Computed values

At the DFT (r2SCAN) level, the (010) surface of Mn2Fe2Co [Cm] (3.6 Å film) shows a theoretical band gap of 0.00 eV.
According to DFT (r2SCAN), a 2D slab of sudovikovite (PtSe2) (2L) has a theoretical minimum direct band gap of 1.186 eV.
At the DFT (PBEsol) level, NiCoHfSi2 [#119] shows an a of 3.688 Å, a lattice constant c of 9.630 Å, a calculated density of 8.934 g/cm³, a mean NN distance of 2.356 Å and a shortest interatomic distance of 2.233 Å.
According to r2SCAN+rVV10, a 2D slab of ordered WS1.5Se0.5 [#8] (1 ML) has a theoretical minimum direct band gap of 1.956 eV.
According to DFT (LDA), phosphorus replacing selenium (P_Se) (site 2 of 2) in Zn3S2Se [#8] (1-in-6 replacement) (remark: doubtful: it includes the strain energy of another functional's geometry) has a substitutional energy of 1.81 eV.
At the DFT (PBEsol) level, Ge2N2O(110) surface [#36] (d_slab = 14.8 Å) shows an ionisation energy of 6.64 eV.
At the DFT (PBE) level, arsenic replacing selenium (As_Se) in a sheet of FeSe (25% As-doped) (remark: doubtful) shows an electronic DOS in a window of about ±0.4 eV centered on the Fermi energy of 0.875 states/eV per atom, a total spin magnetic moment of the cell of 1.612 Bohr magnetons and a highest spin magnetic moment among all atomic sites of 0.467 Bohr magnetons.
According to DFT (PBEsol), ordered WGe0.5Si1.5(010) surface [#38] (d_slab = 4.6 Å) has an E_vac − EF of 4.67 eV.
At the PBE+D3 level, BiCuOTe(100) surface [#129] (d_slab = 4.0 Å) shows an electronic DOS in a window of about ±0.2 eV centered on the Fermi energy of 0.141 states/eV per atom.
According to revPBE+D3(BJ), germanium replacing aluminum (Ge_Al) in ordered AlAs0.5P0.5 [#115] (1-in-16 replacement) (remark: doubtful: the moment doesn't fit the electron count, so bands are partly filled on this k-mesh) has a total spin magnetic moment of the cell of 0.831 Bohr magnetons and a highest spin magnetic moment among all atomic sites of 0.087 Bohr magnetons.
At the DFT (PBEsol) level, a neutral gallium-site vacancy (V_Ga) (next to 4 P) in Ga2In3P4As [#8] (periodic cell with 30 atoms) shows an average outward movement of the atoms coordinating the defect site of -0.173 Å and a max. displacement of host atoms of 0.591 Å.
At the DFT (PBEsol) level, lead replacing scandium (Pb_Sc) (site 2 of 4) in Sc4Y3N7 [#160] (1-in-12 replacement) (remark: doubtful: it relaxed to a cell whose proportions differ from the given one's by over 8%) shows a total spin magnetic moment of the cell of 0.321 Bohr magnetons and a highest spin magnetic moment among all atomic sites of 0.045 Bohr magnetons.